Simulation summary

hexagonal MoSi₂(101̄1) slab with a layer of Cl adatoms on its Si-terminated surface, 1.07 nm² surface supercell / r2SCAN+rVV10//rev-vdW-DF2 (remark: not checked against measurements; the surface itself rearranges; may be far too high, as forms that rebuild the surface were set aside) / average formation energy per adsorbate at a coverage of 11.2 nm⁻², relative to gas-phase Cl₂ -1.79 eV / average formation energy per adsorbate at a coverage of 12.2 nm⁻², relative to gas-phase Cl₂ -1.72 eV / average formation energy per adsorbate at a coverage of 14.1 nm⁻², relative to gas-phase Cl₂ -1.49 eV
CN-covered Ni-terminated δ-Ni₂Si(100), indexed with b < a < c, 1.05 nm² surface supercell / rev-vdW-DF2 (remark: not checked against measurements; the surface itself rearranges; at best metastable in rev-vdW-DF2) / integral formation energy per adsorbate at 9.6 nm⁻² coverage, vs. CH₄(g), NH₃(g) and H₂(g) 2.92 eV
P adatoms on the Si-terminated (011) surface of IrSi (axes b < a < c), 1.57 nm² surface supercell / rev-vdW-DF2 (remark: not checked against measurements; the surface itself rearranges; lies above a mixture of thinner and denser layers in rev-vdW-DF2) / E_f per adsorbate at 11.4 nm⁻² (average, referenced to PH₃(g) and H₂(g)) -0.80 eV
NH adlayer/ε-TaN(101̄1) (N-terminated), 1.12 nm² surface supercell / r2SCAN+rVV10//rev-vdW-DF2 (remark: not checked against measurements) / E_f per adsorbate at 0.9 nm⁻² (average, referenced to NH₃(g) and H₂(g)) -1.71 eV / E_f per adsorbate at 3.6 nm⁻² (average, referenced to NH₃(g) and H₂(g)) -1.63 eV / E_f per adsorbate at 4.5 nm⁻² (average, referenced to NH₃(g) and H₂(g)) -1.39 eV / E_f per adsorbate at 7.1 nm⁻² (average, referenced to NH₃(g) and H₂(g)) -0.90 eV / E_f per adsorbate at 8.0 nm⁻² (average, referenced to NH₃(g) and H₂(g)) -0.64 eV
adsorbed layer of O atoms on Ru(101̄5), 1.35 nm² surface supercell / r2SCAN+rVV10//rev-vdW-DF2 / average formation energy per adsorbate at a coverage of 14.8 nm⁻², relative to gas-phase O₂ -2.30 eV / average formation energy per adsorbate at a coverage of 17.7 nm⁻², relative to gas-phase O₂ -2.09 eV
overlayer of Ti atoms on C49-TiSi₂(021) (Si termination, a < c < b), 1.36 nm² surface supercell / optB88-vdW//rev-vdW-DF2 (remark: not checked against measurements; lies above a mixture of thinner and denser layers in rev-vdW-DF2; the program warned about an electronic state) / integral formation energy per adsorbate at 11.1 nm⁻², Ti(s) reference -0.02 eV / integral formation energy per adsorbate at 12.5 nm⁻², Ti(s) reference -0.01 eV / integral formation energy per adsorbate at 14.7 nm⁻², Ti(s) reference -0.04 eV
adlayer of (CH₃)₃CN on the Si-terminated (101̄2) surface of NbSi₂, 1.53 nm² surface supercell / RPBE//rev-vdW-DF2 (remark: not checked against measurements; the surface itself rearranges; may be far too high, as forms that rebuild the surface were set aside) / integral formation energy per adsorbate at 4.6 nm⁻² coverage, vs. CH₄(g), NH₃(g) and H₂(g) 5.02 eV
an adlayer of Cp on Si-terminated CoSi2(111), 1.49 nm² cell / r2SCAN+rVV10//rev-vdW-DF2 (remark: not checked against measurements) / E_f per adsorbate at 0.7 nm⁻² (average, referenced to CH₄(g) and H₂(g)) 5.84 eV / E_f per adsorbate at 1.3 nm⁻² (average, referenced to CH₄(g) and H₂(g)) 5.92 eV / E_f per adsorbate at 2.0 nm⁻² (average, referenced to CH₄(g) and H₂(g)) 5.96 eV / E_f per adsorbate at 2.7 nm⁻² (average, referenced to CH₄(g) and H₂(g)) 6.04 eV / E_f per adsorbate at 4.0 nm⁻² (average, referenced to CH₄(g) and H₂(g)) 6.37 eV / E_f per adsorbate at 4.7 nm⁻² (average, referenced to CH₄(g) and H₂(g)) 6.50 eV
adlayer of Al(CH₃) on the Al-terminated (110) surface of Al₃Ta, 1.4 nm² surface supercell / rev-vdW-DF2 (remark: not checked against measurements) / E_f per adsorbate at 0.7 nm⁻² (average, referenced to Al(s), CH₄(g) and H₂(g)) 0.64 eV / E_f per adsorbate at 5.7 nm⁻² (average, referenced to Al(s), CH₄(g) and H₂(g)) 0.21 eV / E_f per adsorbate at 8.6 nm⁻² (average, referenced to Al(s), CH₄(g) and H₂(g)) 0.20 eV / E_f per adsorbate at 9.3 nm⁻² (average, referenced to Al(s), CH₄(g) and H₂(g)) 0.28 eV / E_f per adsorbate at 10.0 nm⁻² (average, referenced to Al(s), CH₄(g) and H₂(g)) 0.38 eV / E_f per adsorbate at 11.5 nm⁻² (average, referenced to Al(s), CH₄(g) and H₂(g)) 0.59 eV
OH(ads) on CoAl(110), mixed Al–Co termination, 0.91 nm² surface supercell / RPBE//rev-vdW-DF2 (remark: not checked against measurements) / E_f per adsorbate at 1.1 nm⁻² (average, referenced to H₂O(g) and H₂(g)) -0.30 eV / E_f per adsorbate at 4.4 nm⁻² (average, referenced to H₂O(g) and H₂(g)) -0.43 eV
adsorbed layer of N atoms on Rh(211), 1.07 nm² surface supercell / optB88-vdW//rev-vdW-DF2 (remark: the surface itself rearranges) / average formation energy per adsorbate at a coverage of 9.4 nm⁻², relative to gas-phase N₂ -0.04 eV / average formation energy per adsorbate at a coverage of 13.1 nm⁻², relative to gas-phase N₂ 0.34 eV / average formation energy per adsorbate at a coverage of 18.7 nm⁻², relative to gas-phase N₂ 0.77 eV
Al(CH₃)(ads) on Al₃Sc(111), mixed Al–Sc termination, 1.16 nm² surface supercell / optB88-vdW//rev-vdW-DF2 (remark: not checked against measurements) / E_f per adsorbate at 0.9 nm⁻² (average, referenced to Al(s), CH₄(g) and H₂(g)) -0.04 eV / E_f per adsorbate at 3.4 nm⁻² (average, referenced to Al(s), CH₄(g) and H₂(g)) -0.04 eV / E_f per adsorbate at 5.2 nm⁻² (average, referenced to Al(s), CH₄(g) and H₂(g)) -0.02 eV / E_f per adsorbate at 6.9 nm⁻² (average, referenced to Al(s), CH₄(g) and H₂(g)) -0.01 eV / E_f per adsorbate at 8.6 nm⁻² (average, referenced to Al(s), CH₄(g) and H₂(g)) 0.13 eV / E_f per adsorbate at 10.3 nm⁻² (average, referenced to Al(s), CH₄(g) and H₂(g)) 0.28 eV